r2SCAN+rVV10 predicts that a Hf atom (in C3H9HfO3; bonded to 3 O, and to 3 O of the surface) of the adsorbed product of the step O-H* + Hf(OMe)4 → O-Hf(OMe)3* + MeOH on hydroxyl-covered (0001) face of alpha-Al2O3 bearing 15.3 bridged OH groups per square nanometre (areal coverage of 0.73 per square nanometer) (remark: the product may have lower forms) has a smallest bonded Hf–O distance of 1.97 Å, a maximum Hf–O bond length of 2.02 Å, a shortest Hf–O_surf bond distance of 2.01 Å, a maximum Hf–O bond distance to the substrate of 2.28 Å and a height along the surface normal, measured from the adsorbate-free slab's topmost heavy atom of 1.4 Å.